Computed values

| compound | system | functional | remark | log10(k/s⁻¹) at 100 °C | log10(k/s⁻¹) at 200 °C | log10(k/s⁻¹) at 300 °C | log10(k/s⁻¹) at 400 °C |
|---|---|---|---|---|---|---|---|
| amorphous SiO2 with 4.1 OH per nm² | reaction O-H* + O-TiBr3* → (O)2TiBr2* + HBr (later ligand exchange; following O-H* + TiBr4 → O-TiBr3* + HBr; the grafted Ti is bonded to one O and one OH of the surface), 1.45 nm² cell | transition-state theory on rev-vdW-DF2//r²SCAN+rVV10 | r2SCAN+rVV10 missed its lab check on barriers; one patch of a glass that a learned potential made | 5.1 | 6.6 | 7.5 | 8.2 |